First-principles data

MnNbBr4Cl2 (C2) by r²SCAN+U+rVV10 -> density 4.01 g/cm³, energy above competing phases 45 meV/atom
Sr4FeIrO8 (Cmmm) by r²SCAN -> density 6.24 g/cm³, cohesive energy 5.34 eV/atom, states at Fermi level 0.39 per eV per atom
vacancy-ordered double perovskite Rb2PdBr6 (Fm-3m) by r²SCAN -> density 4.37 g/cm³, energy above competing phases -71 meV/atom, cohesive energy 2.66 eV/atom
Zr2TiSe2S4 (P-3m1) by r²SCAN+D4 -> density 4.15 g/cm³, energy above competing phases 7 meV/atom
Si4B28O29S14 (P1) by r²SCAN+rVV10 -> density 2.37 g/cm³, energy above competing phases 50 meV/atom, cohesive energy 6.11 eV/atom
Ce3Ni7Al13Ge6 (R3m) by r²SCAN -> density 5.45 g/cm³, energy above competing phases 35 meV/atom, cohesive energy 4.54 eV/atom, states at Fermi level 0.34 per eV per atom
RaThF6 (R-3m) by r²SCAN+rVV10 -> density 6.67 g/cm³, cohesive energy 5.91 eV/atom
Ca2PdCuAs2 (P-6m2) by r²SCAN -> density 5.34 g/cm³, energy above competing phases 1 meV/atom, cohesive energy 3.98 eV/atom, states at Fermi level 0.22 per eV per atom